| Formula | Case | Method | Remark | Result |
|---|---|---|---|---|
| (0001)-oriented α-Al$_2$O$_3$ with its surface hydroxylated to 15.3 bridging OH per nm² | surface O atom (bonded to H and 2 Al, and to Ti of the adsorbate; donating 2 H bonds to O; 0.2 Å above the adsorbate-free surface's top heavy atom) beside intact adsorbed Ti(OMe)4, θ = 0.73 nm⁻² | r²SCAN on r²SCAN+rVV10 geometries | - | ground-state q$_{Bader}$(O) -1.48 e; O Bader charge (core-hole state, incl. hole charge) -0.93 e |
| clean Mo(110) | band of the rock of CH3 bonded to O (2 modes per cell) at the reacting site before the step OMe* → H2C=O* + H* (earlier: OMe is adsorbed alone), cell area 1.1 nm² | DFT-PBEsol | such values missed their lab check in r2SCAN+rVV10 | intensity-weighted band center in the harmonic approximation 1113 cm^-1 |